DFT results

compound; space group; system; method; remark; isotropic ¹¹B hyperfine coupling constant [MHz]; axial part b of the boron-11 hyperfine tensor (where A∥ = a + 2b) [MHz]
h-boron nitride; P6₃/mmc; Mg substitutional on B, at the measured lattice, charge 0, spin 1/2, about C1 symmetry, nucleus: B with 3 N at 1.41 to 1.47 Å, 3.97 Å from the atom with the most spin; HSE06; in a test radical the isotropic part was over 25% off the all-electron value; 3.31; 2.57